Computed values

Q: What does rev-vdW-DF2 on r2SCAN+rVV10 geometries give for one HF molecule on freestanding O-doped porous graphene (pore of one missing six-atom ring, 6 substitutional O atoms at the rim) (remark: r2SCAN+rVV10 missed its lab check on the few such cases measured; partly strain, at r2SCAN+rVV10's lattice constant; only a gas that has settled in a well meets a barrier)?
A: The potential energy at the permeation saddle point relative to infinite gas–sheet separation is -0.084 eV.